Simulation summary

Sc-Pd-Ag compound Sc8PdAg2 (C2/m, monoclinic) by r2SCAN meta-GGA => nearest neighbours (Sc–Ag) 2.70 Å, nearest neighbours (Sc–Pd) 2.72 Å
Cr-Au-Zn compound CrAu14Zn (Amm2, orthorhombic) by r2SCAN meta-GGA => nearest neighbours (Au–Zn) 2.81 Å, nearest neighbours (Cr–Au) 2.82 Å, nearest neighbours (Au–Au) 2.85 Å
MgLi2I2Br2 (Cmmm, orthorhombic) by r²SCAN+rVV10 => nearest neighbours (Mg–Br) 2.70 Å, nearest neighbours (Li–Br) 2.84 Å, nearest neighbours (Mg–I) 2.88 Å
Hf2Co6B (Fm-3m) by r2SCAN meta-GGA => nearest neighbours (Co–B) 1.95 Å, nearest neighbours (Hf–Co) 2.65 Å
manganese iron nitride (MnFeN2) (I-42d, tetragonal) by r2SCAN meta-GGA => nearest neighbours (Mn–N) 1.88 Å, nearest neighbours (Fe–N) 1.95 Å
Sc-Mo compound ScMo3 (Immm, orthorhombic) by r2SCAN meta-GGA => nearest neighbours (Mo–Mo) 2.67 Å, nearest neighbours (Sc–Mo) 2.80 Å
caesium metaperiodate (Pnma, orthorhombic) by r2SCAN meta-GGA => nearest neighbours (I–O) 1.77 Å, nearest neighbours (Cs–O) 3.08 Å
Pd-Zn-In compound Pd6ZnIn (P4/mmm, tetragonal) by r2SCAN meta-GGA => nearest neighbours (Pd–Zn) 2.74 Å, nearest neighbours (Pd–Pd) 2.75 Å, nearest neighbours (Pd–In) 2.80 Å
barium palladium silicide (BaPd4Si2) (P4_2/mnm, tetragonal) by r2SCAN meta-GGA => nearest neighbours (Pd–Si) 2.46 Å, nearest neighbours (Ba–Si) 3.14 Å
Cr-Ga compound Cr3Ga (Fm-3m, cubic) by r2SCAN meta-GGA => nearest neighbours (Cr–Cr) 2.60 Å, nearest neighbours (Cr–Ga) 2.60 Å
Fe-Co compound Fe4Co3 (R3m, rhombohedral) by r2SCAN meta-GGA => nearest neighbours (Fe–Co) 2.44 Å, nearest neighbours (Co–Co) 2.45 Å, nearest neighbours (Fe–Fe) 2.45 Å
Ca-Pt-Cu compound CaPt3Cu2 (P6/mmm, hexagonal) by r2SCAN meta-GGA => nearest neighbours (Pt–Cu) 2.56 Å, nearest neighbours (Ca–Cu) 3.09 Å
Ta-Nb compound Ta7Nb2 (P-3m1, trigonal) by r2SCAN meta-GGA => nearest neighbours (Ta–Nb) 2.84 Å, nearest neighbours (Ta–Ta) 2.84 Å
Dy2Co3Si5 (Ibam) by r2SCAN meta-GGA => nearest neighbours (Co–Si) 2.25 Å, nearest neighbours (Dy–Si) 2.82 Å
bismuth rhenium oxide (BiReO4) (Cmcm, orthorhombic) by r2SCAN meta-GGA => nearest neighbours (Re–O) 1.86 Å, nearest neighbours (Bi–O) 2.26 Å
AmPd2Au3 (P6/mmm) by r2SCAN meta-GGA => nearest neighbours (Au–Au) 2.74 Å, nearest neighbours (Pd–Au) 2.77 Å, nearest neighbours (Am–Pd) 3.17 Å
radium gallium selenide (RaGa2Se4) (Cccm, orthorhombic) by r²SCAN+rVV10 => nearest neighbours (Ga–Se) 2.40 Å, nearest neighbours (Ra–Se) 3.44 Å
sodium yttrium uranium selenide (Na3YU2Se6) (C2/m, monoclinic) by r²SCAN+rVV10 => nearest neighbours (Y–Se) 2.88 Å, nearest neighbours (U–Se) 2.94 Å, nearest neighbours (Na–Se) 3.00 Å
Ti-V-Mo compound TiV4Mo (F-43m, cubic) by r2SCAN meta-GGA => nearest neighbours (V–V) 2.47 Å, nearest neighbours (Ti–V) 2.91 Å, nearest neighbours (V–Mo) 2.91 Å
sodium thallium beryllium fluoride (NaTlBe2F6) (C2/c, monoclinic) by r2SCAN meta-GGA => nearest neighbours (Be–F) 1.51 Å, nearest neighbours (Na–F) 2.27 Å, nearest neighbours (Tl–F) 2.75 Å
YMnGe (Pnma) by r2SCAN meta-GGA => nearest neighbours (Mn–Ge) 2.61 Å, nearest neighbours (Y–Ge) 2.99 Å
MoCoZn (I4mm) by r2SCAN meta-GGA => nearest neighbours (Co–Zn) 2.52 Å, nearest neighbours (Mo–Co) 2.56 Å
C14H13N3O8 (P-1) by r²SCAN+rVV10 => nearest neighbours (C–C) 1.38 Å
Li3Tb2TmSe6 (C2/m) by r2SCAN meta-GGA => nearest neighbours (Li–Se) 2.82 Å, nearest neighbours (Tm–Se) 2.82 Å, nearest neighbours (Tb–Se) 2.86 Å